Formula & Space group & Method & Theoretical direct band gap [eV] \\
\hline
intermetallic TiPtPb & F-43m & HSE06 & 2.00 \\